We ran r2SCAN + a Boltzmann-Landauer line model on a polycrystalline fcc Rh interconnect line with a 1 nm nonconducting liner (trench twice as deep as wide, 295 K, diffuse walls, grain length a third of the conductor's width) (remark: not checked against measurements; some of the line model's inputs missed their lab checks; the functionals differ widely on the bulk resistivity) and found that its resistance per length (12 nm wide trench) is 835 Ω/μm. When N1 Ta1 (space group Fm-3m) (in tension along [100], other stresses relaxed) is calculated with RPBE (remark: the same calculation in r2SCAN missed its lab check; in r2SCAN the structure is unstable, or nearly so, even before it's strained; earlier instabilities weren't tested), the ideal tensile strength (first peak of the true stress) is 22.5 GPa. We ran HSE06 on r2SCAN geometries on a Ga atom (bonded to 4 O; 2.42 Å from the defect) at interstitial H (charge -1; as H on metal; nearest metals Ga at 1.6 Å, Ga at 2.4 Å, In at 2.4 Å, Zn at 2.5 Å and Zn at 3.2 Å) in amorphous In-Ga-Zn oxide (In:Ga:Zn = 1:1:2) (remark: such values missed their lab check; a learned potential made the glass; usually not the lowest form at this charge) and found that its quadrupole coupling C_Q of ⁷¹Ga is -15.4 MHz. When aqueous [WO2F2(OH)2]²⁻ (distorted octahedral, singlet) is calculated with ωB97M-V/SMD//B3LYP-D4 with no outer waters, the HOMO energy is -9.958 eV, the LUMO energy (may be a diffuse state) is 1.084 eV, the continuum solvation energy is -892.2 kJ/mol and the dipole moment (about the center of mass) is 1.42 D. We ran RPBE//rev-vdW-DF2 on the elementary step SiClCH₃* + * → SiCH₃* + Cl* on Ni(111) and found that its activation barrier from the adsorbed reactant is 0.17 eV. When single Sb atom on freestanding single-vacancy (SV) graphene, one C atom removed is calculated with RPBE on r2SCAN+rVV10 geometries (remark: not checked against measurements), the barrier to pass through the sheet from where it lands is 5.74 eV. We ran PBEsol on Cl on C's site in a stack of monoclinic HfO2(001) between Ti3AlC(001) electrodes (0.8 Å inside the electrode from interface 1, at a site bonded to 6 Ti, 7.5×10¹³ per cm²) (remark: one site in one model; the defect moves or rebonds away from this site; includes a wider rearrangement of the stack; not checked against measurements) and found that its formation energy at the electrode's Fermi level (against Cl2 molecules and graphite) is 1.03 eV. We ran HSE06 on r2SCAN geometries on a Ga atom (bonded to 4 O at 1.80 to 1.94 Å) in amorphous In-Ga-Zn oxide (In:Ga:Zn = 3:1:1) (defect-free, quenched sample 2) (remark: such values missed their lab check; a learned potential made the glass) and found that its quadrupole coupling C_Q of ⁷¹Ga is 25.6 MHz.